DFT results

r2SCAN gives PbTc(PO4)2 in C2/m a formation energy from the elements of -2.09 eV per atom.

r2SCAN gives Ni5Pt7 in Cmmm a formation energy from the elements of -0.08 eV per atom.

r2SCAN+rVV10 gives TlDyP2Se6 in P21 a formation energy from the elements of -0.76 eV per atom.

r2SCAN+U+rVV10 gives TlAgCo2Br6 in C2/c a formation energy from the elements of -0.65 eV per atom.

r2SCAN+rVV10 predicts that AuCl in I41/amd has a formation energy from the elements of -0.31 eV per atom. Experimentally, AuCl (I41/amd) has a formation enthalpy of -35.2 kJ/mol (298 K).

r2SCAN gives Ag6Cu3F14 in P3 a formation energy from the elements of -1.37 eV per atom.

r2SCAN predicts that La3CoAl in C2/m has a formation energy from the elements of -0.15 eV per atom.

r2SCAN predicts that Mg3Cu8Ga in R3m has a formation energy from the elements of -0.10 eV per atom.

r2SCAN+rVV10 gives CsGeSbBr6 in P312 a formation energy from the elements of -0.92 eV per atom.

r2SCAN gives Y2Ir3Pd2B4 in Fmmm a formation energy from the elements of -0.70 eV per atom.

r2SCAN gives Sc5Ni4Pd in P4/mmm a formation energy from the elements of -0.55 eV per atom.

r2SCAN gives Pd6Au5Zn in Cmmm a formation energy from the elements of -0.19 eV per atom.